regular Ge-Ge bond plus N near the GeO2-on-Ge(001) interface, located in Ge, interface 1 at a distance of 1.1 Å by hybrid DFT (HSE06) (remark: one site in one model; a nearby site is lower; a lower state of another sort isn't counted; not checked against measurements) → binding energy (positive if bound) relative to a free N atom (Fermi level at the CBM of Ge) 3.62 eV
O vacancy with added N near the amorphous Hf0.5Zr0.5O2/amorphous SiO2 interface, 1.2 Å from interface 1 on the amorphous Hf0.5Zr0.5O2 side by HISS (remark: one site in one model; the defect moves or rebonds away from this site; includes a wider rearrangement of the stack; not checked against measurements) → binding energy (positive if bound) relative to a free N atom (charge +1 before and after) 3.82 eV
(V_O + N) near the interface of Al0.25Ga0.75N(0001) with overlying Al2O3, Al0.25Ga0.75N(000-1)/a-Al2O3, N face, interface 2, distance 1.1 Å into a-Al2O3 by DFT (r2SCAN) (remark: one site in one model; the defect moves or rebonds away from this site; not checked against measurements) → binding energy (positive if bound) relative to a free N atom (charge +1 before and after) 5.36 eV, binding energy (positive if bound) relative to a free N atom (charge 0 before and after) 6.16 eV, binding energy (positive if bound) relative to a free N atom (charge -1 before and after) 7.83 eV, binding energy (positive if bound) relative to a free N atom (Fermi level at mid-gap of Al0.25Ga0.75N) 6.16 eV, binding energy (positive if bound) relative to a free N atom (Fermi level at the CBM of Al0.25Ga0.75N) 7.41 eV
O vacancy with added N near the amorphous HfO2/amorphous SiO2 interface, 2.0 Å from interface 1 on the amorphous HfO2 side by hybrid DFT (HSE06) (remark: one site in one model; not checked against measurements) → binding energy (positive if bound) relative to a free N atom (charge 0 before and after) 6.01 eV, binding energy (positive if bound) relative to a free N atom (charge -1 before and after) 9.52 eV, binding energy (positive if bound) relative to a free N atom (Fermi level at the CBM of amorphous HfO2) 8.77 eV